Computed values

We ran LAK on r2SCAN geometries on an O atom (bonded to 1 In, 1 Ga and 1 Zn; 2.98 Å from the defect) at an O vacancy holding one H (charge -1; as H on metal; the missing O was bonded to 2 In, 1 Ga and 1 Zn; nearest metals Zn at 1.8 Å, Ga at 1.9 Å, In at 2.0 Å, In at 2.6 Å and In at 3.8 Å) in amorphous InGaZnO4 with a low mass density of 5.24 g cm⁻³ (remark: such values missed their lab check; a learned potential made the glass; it may ionize in a larger cell; metals trap two of the electrons, and in HSE06 such forms are almost never as stable as charge +1) and found that its quadrupole coupling C_Q of ¹⁷O is 4.34 MHz.
When an O atom (bonded to 3 In and 1 Zn; 3.07 Å from the defect) at interstitial H (charge -1; as a hydroxyl; nearest metals In at 2.6 Å, Ga at 2.7 Å, In at 2.7 Å, In at 3.1 Å and Zn at 3.2 Å) in amorphous In-Ga-Zn oxide (In:Ga:Zn = 10:1:1) is calculated with HSE06 on r2SCAN geometries (remark: such values missed their lab check; a learned potential made the glass; metals trap two of the electrons, and in HSE06 such forms are almost never as stable as charge +1; includes a lasting rearrangement of the glass), the quadrupole coupling C_Q of ¹⁷O is -1.79 MHz.
When an O atom (bonded to 2 In and 1 Ga; 3.67 Å from the defect) at interstitial H (charge -1; as a hydroxyl; nearest metals Zn at 2.1 Å, Zn at 2.3 Å, Ga at 2.3 Å, In at 2.7 Å and In at 3.0 Å) in amorphous In-Ga-Zn oxide (In:Ga:Zn = 2:1:1) is calculated with LAK on r2SCAN geometries (remark: such values missed their lab check; a learned potential made the glass; it may ionize in a larger cell; metals trap two of the electrons, and in HSE06 such forms are almost never as stable as charge +1), the quadrupole coupling C_Q of ¹⁷O is -3.30 MHz.
When an O atom (bonded to 2 In and 2 Zn; 2.83 Å from the defect) at interstitial H (charge -1; as a hydroxyl; nearest metals Zn at 2.4 Å, Zn at 2.5 Å, In at 2.6 Å, In at 2.6 Å and In at 3.1 Å) in a-In–Ga–Zn–O with cation ratio In:Ga:Zn = 5:1:6 is calculated with DFT-r2SCAN (remark: such values missed their lab check; a learned potential made the glass; it may ionize in a larger cell; metals trap two of the electrons, and in HSE06 such forms are almost never as stable as charge +1; includes a lasting rearrangement of the glass), the quadrupole coupling C_Q of ¹⁷O is -3.68 MHz and the field-gradient asymmetry η is 0.65.
When an O atom (bonded to 3 In; 2.57 Å from the defect) at interstitial H (charge -1; as H on metal; nearest metals Zn at 1.6 Å, Zn at 1.7 Å, In at 3.0 Å, Zn at 3.3 Å and In at 3.4 Å) in amorphous indium zinc oxide with an atomic In:Zn ratio of 2:1 is calculated with LAK on r2SCAN geometries (remark: such values missed their lab check; a learned potential made the glass; usually not the lowest form at this charge), the quadrupole coupling C_Q of ¹⁷O is 3.77 MHz.
We ran DFT-r2SCAN on an O atom (bonded to 1 In, 1 Ga and 2 Zn; 2.57 Å from the defect) at an O vacancy holding one H (charge +1; as H on metal; the missing O was bonded to 1 In, 1 Ga and 2 Zn; nearest metals Zn at 1.9 Å, Zn at 1.9 Å, In at 2.3 Å, Ga at 2.9 Å and Ga at 3.6 Å) in a-In–Ga–Zn–O with cation ratio In:Ga:Zn = 1:1:2 (remark: such values missed their lab check; a learned potential made the glass; the sign means little, as η is near 1) and found that its quadrupole coupling C_Q of ¹⁷O is -2.05 MHz and its field-gradient asymmetry η is 0.92.
When an O atom (neighbours Ga at 1.92 Å (which has 4 O), Ga at 1.97 Å (5 O), In at 2.20 Å (6 O), In at 2.26 Å (5 O); 2.93 Å from the defect) at interstitial H (charge -1; as H on metal; nearest metals In at 1.9 Å, In at 1.9 Å, Ga at 2.7 Å, Zn at 3.0 Å and Zn at 3.0 Å) in a-In–Ga–Zn–O with cation ratio In:Ga:Zn = 3:1:1 is calculated with DFT-r2SCAN (remark: such values missed their lab check; a learned potential made the glass; usually not the lowest form at this charge; includes a lasting rearrangement of the glass), the quadrupole coupling C_Q of ¹⁷O is -1.99 MHz and the field-gradient asymmetry η is 0.54.
We ran r2SCAN with semicore states on an O atom (bonded to 2 Ga and 2 Zn at 1.89 to 2.25 Å) in amorphous gallium zinc oxide with an atomic Ga:Zn ratio of 1:2 (defect-free, quenched sample 2) (remark: such values missed their lab check; a learned potential made the glass; the sign means little, as η is near 1) and found that its quadrupole coupling C_Q of ¹⁷O is -3.35 MHz.
When an O atom (bonded to 2 In and 1 Ga; 2.66 Å from the defect) at an O vacancy holding two H (charge +2; as one H on metal and a hydroxyl; the missing O was bonded to 1 In and 2 Ga; nearest metals In at 2.0 Å, Ga at 2.2 Å, Ga at 2.2 Å, Ga at 3.2 Å and In at 3.3 Å) in amorphous indium gallium oxide with an atomic In:Ga ratio of 1:1 is calculated with DFT-r2SCAN (remark: such values missed their lab check; a learned potential made the glass; the structure isn't a minimum in HSE06), the quadrupole coupling C_Q of ¹⁷O is 5.39 MHz and the field-gradient asymmetry η is 0.83.
When an O atom (bonded to 1 Ga and 3 Zn; 2.79 Å from the defect) at an O vacancy holding one H (charge -1; as H on metal; the missing O was bonded to 4 Zn; nearest metals Zn at 1.1 Å, Zn at 1.6 Å, Zn at 2.2 Å, Zn at 3.2 Å and Zn at 3.3 Å) in amorphous In-Ga-Zn oxide (In:Ga:Zn = 1:1:4) is calculated with HSE06 on r2SCAN geometries (remark: such values missed their lab check; a learned potential made the glass; metals trap two of the electrons, and in HSE06 such forms are almost never as stable as charge +1; includes a lasting rearrangement of the glass), the quadrupole coupling C_Q of ¹⁷O is -1.00 MHz.
We ran HSE06 on r2SCAN geometries on an O atom (bonded to 1 Ga and 3 Zn; 3.96 Å from the defect) at an O vacancy (charge +2; the missing O was bonded to 1 In and 2 Zn; nearest metals Zn at 2.2 Å, Zn at 2.3 Å, In at 2.4 Å, Zn at 3.1 Å and In at 3.1 Å) in a-In–Ga–Zn–O with cation ratio In:Ga:Zn = 2:1:3 (remark: such values missed their lab check; a learned potential made the glass) and found that its quadrupole coupling C_Q of ¹⁷O is -3.84 MHz.
We ran DFT-r2SCAN on an O atom (bonded to 3 Ga; 3.17 Å from the defect) at an O vacancy (charge 0; the missing O was bonded to 3 Ga; nearest metals Ga at 1.5 Å, Ga at 1.8 Å, Ga at 2.1 Å, Ga at 3.2 Å and Ga at 3.5 Å) in amorphous indium gallium oxide with an atomic In:Ga ratio of 1:5 (remark: such values missed their lab check; a learned potential made the glass) and found that its quadrupole coupling C_Q of ¹⁷O is 3.77 MHz and its field-gradient asymmetry η is 0.79.